Computed values

With phonons alone in r2SCAN, at 300 K, we obtain for TiNb4Mo3 (Pmmm, #47) an electron mean free path λ at 300 K (r2SCAN, with any SOC correction) of 5.1 nm and a ρph(300 K) from r2SCAN with any SOC correction of 18.93 μΩ·cm.
With phonons alone in r2SCAN, at 300 K, we obtain for CaAg4Al (Cmmm, #65) an electron mean free path λ at 300 K (r2SCAN, with any SOC correction) of 12.1 nm and a ρph(300 K) from r2SCAN with any SOC correction of 9.84 μΩ·cm.
With phonons alone in r2SCAN, at 300 K, we obtain for Sr2Ag3 (Cmcm, #63) an electron mean free path λ at 300 K (r2SCAN, with any SOC correction) of 12.6 nm and an electron-phonon resistivity ρe-ph at T = 300 K of 16.46 μΩ·cm.
Calculations on Sc3Hf2N4 (C2/m) with the Boltzmann equation for a metal (on r2SCAN's electron-phonon coupling, with PBEsol's spin-orbit correction) yield an electron mean free path λ at 300 K (r2SCAN, with any SOC correction) of 5.1 nm, an electron-phonon resistivity ρe-ph at T = 300 K of 55.12 μΩ·cm, a 300 K resistivity of 8-nm-wide square nanowires from r2SCAN, corrected for spin-orbit interaction where applicable of 69.8 μΩ·cm, a Drude relaxation time at 300 K (r2SCAN, with any spin-orbit correction) of 10.6 fs, a maximum-to-minimum directional resistivity ratio from r2SCAN with any spin-orbit coupling correction of 1.48 and a lowest principal value of ρe-ph at 300 K from r2SCAN with any correction for spin-orbit interaction of 46.68 μΩ·cm.
With the Boltzmann equation for a metal (on r2SCAN's electron-phonon coupling, with PBEsol's spin-orbit correction), we obtain for TaMo2C2 (R-3m, #166) an electron mean free path λ at 300 K (r2SCAN, with any SOC correction) of 3.5 nm, an electron-phonon resistivity ρe-ph at T = 300 K of 26.88 μΩ·cm, a 300 K resistivity of 8-nm-wide square nanowires from r2SCAN, corrected for spin-orbit interaction where applicable of 30.3 μΩ·cm, a Drude relaxation time at 300 K (r2SCAN, with any spin-orbit correction) of 5.8 fs, a maximum-to-minimum directional resistivity ratio from r2SCAN with any spin-orbit coupling correction of 1.87 and a lowest principal value of ρe-ph at 300 K from r2SCAN with any correction for spin-orbit interaction of 22.72 μΩ·cm.
With phonons alone in r2SCAN, at 300 K, we obtain for Ti4C3O (R-3m, #166) an electron mean free path λ at 300 K (r2SCAN, with any SOC correction) of 4.9 nm and an electron-phonon resistivity ρe-ph at T = 300 K of 38.49 μΩ·cm.
Calculations on Th5GeAs4 (Immm, #71) with the Boltzmann equation for a metal (on r2SCAN's electron-phonon coupling, with PBEsol's spin-orbit correction) yield an electron mean free path λ at 300 K (r2SCAN, with any SOC correction) of 7.4 nm, a ρph(300 K) from r2SCAN with any SOC correction of 20.55 μΩ·cm, a 300 K resistivity of 8-nm-wide square nanowires from r2SCAN, corrected for spin-orbit interaction where applicable of 28.2 μΩ·cm, a Drude relaxation time at 300 K (r2SCAN, with any spin-orbit correction) of 11.0 fs, a ρ_max/ρ_min over crystal directions of 1.18 and a smallest principal value of the phonon-limited resistivity tensor at 300 K of 18.96 μΩ·cm.
Calculations on ScHf3N4 (Pm-3m, #221) with the Boltzmann equation for a metal (on r2SCAN's electron-phonon coupling, with PBEsol's spin-orbit correction) yield an electron mean free path λ at 300 K (r2SCAN, with any SOC correction) of 6.5 nm, a ρph(300 K) from r2SCAN with any SOC correction of 12.71 μΩ·cm, a 300 K resistivity of 8-nm-wide square nanowires from r2SCAN, corrected for spin-orbit interaction where applicable of 20.0 μΩ·cm, a Drude relaxation time at 300 K (r2SCAN, with any spin-orbit correction) of 6.0 fs, a maximum-to-minimum directional resistivity ratio from r2SCAN with any spin-orbit coupling correction of 1.00 and a lowest principal value of ρe-ph at 300 K from r2SCAN with any correction for spin-orbit interaction of 12.71 μΩ·cm.